crystal  system  theory  remark  a_iso(¹¹⁵In) [MHz]  A_min(¹¹⁵In) (hyperfine principal value of smallest magnitude) [MHz]  A_mid(¹¹⁵In) (hyperfine principal value of intermediate magnitude) [MHz]  strongest principal hyperfine coupling to the indium-115 nucleus [MHz]
InGaZnO₄ (amorphous, quench rate = 3 K/ps)  In atom (neighbours O at 2.05, 2.08, 2.16, 2.19 and 2.29 Å; nearest metal In at 3.14 Å; 4.93 Å from the defect) at an O vacancy (charge +1; the missing O was bonded to 1 In, 1 Ga and 2 Zn; nearest metals Ga at 1.8 Å, Zn at 1.9 Å, In at 2.5 Å, Zn at 2.8 Å and Ga at 3.6 Å)  HSE06 on r2SCAN geometries  not checked against measurements; a learned potential made the glass; it may ionize in a larger cell; this method's Ga and In couplings were 30 to 70% too small in two measured radicals; the isotropic part lacks core polarization; this form is never the stable one in HSE06  168  165  165  175